Computed values

| Crystal | Symmetry | System | Theory | Remark | Magnetic moment per atom [μB/atom] |
|---|---|---|---|---|---|
| LuMnNO | P4/mmm | - | DFT-LDA | not the ground state | 1.11 |
| GdSeF | P4/nmm | constrained to the GdSF lattice | PBEsol+U | - | 2.33 |
| VO | P-62m | - | DFT (PBEsol) | - | 0.31 |
| GdPd2In | Fm-3m | - | WC | - | 1.79 |